Computed values

formula & space group & system & method & remark & surface energy per unit area [J/m^2] \\
\hline
tetragonal MoMnFe & P4₁22 & (1 1 3)-oriented surface & r²SCAN & - & 2.47 \\
chalcopyrite CuAlS2 & I-42d & (102) surface & r²SCAN & - & 0.71 \\
Cr3Mn2 & I4/mmm & (100) surface & r2SCAN+rVV10 & - & 2.14 \\
trigonal Ga₂IrO₆ & P312 & (0001)-oriented surface & r²SCAN & - & 0.76 \\
rhombohedral LiZnIn₃Bi₄ & R3m & (213̄1)-oriented surface & r2SCAN+rVV10 & - & 0.56 \\
KNO & Imm2 & (011) surface & r2SCAN+rVV10 & perhaps lowered by a distortion & 0.19 \\
orthorhombic MnPtCu & Pmm2 & (0 0 1)-oriented surface & r²SCAN & - & 1.77 \\
rhombohedral Zr₃O & R3̄m & (101̄0)-oriented surface & PBEsol & - & 1.70 \\
trigonal Ti₅FeSb₆ & P3̄m1 & (011̄6)-oriented surface & r²SCAN & - & 1.14 \\
orthorhombic LiMgCr₆GaC₃ & Ama2 & (1 0 0)-oriented surface & r²SCAN & - & 1.40 \\
Cs7Sn7SbSe12 & R3 & (02-21) surface & r2SCAN+rVV10 & - & 0.21 \\
ZnAl2S4 & I-4 & (100) surface & r²SCAN & - & 0.69 \\
Zr2Nb4Fe7 & R-3m & (10-14) surface & r²SCAN & - & 2.55 \\
Ca3Rh4Sn13 & Pm-3n & (211) surface & r²SCAN & - & 0.86 \\
Cs2SrCdI6 & P21/c & (101) surface & r2SCAN+rVV10 & - & 0.21 \\
rhombohedral MnFe₃Si₄ & R3 & (213̄1)-oriented surface & r²SCAN & - & 2.14 \\